DFT results

compound, system, functional, isotropic ¹⁷O hyperfine coupling a [MHz], axial ¹⁷O hyperfine coupling b (A∥ = a + 2b) [MHz], quadrupole coupling eQVzz/h of ¹⁷O [MHz], net spin on the atom (in its Voronoi cell) [electrons]
tetragonal rutile tin(IV) oxide, "molybdenum on the tin site (MoSn), charge +1, spin 1/2, about D2h symmetry, nucleus: O with 3 Sn at 2.06 to 2.07 Å, 4.97 Å from the atom with the most spin, mean of 4 alike", PBEsol on HSE06 geometries, -7.26, -0.36, 6.54, 0.003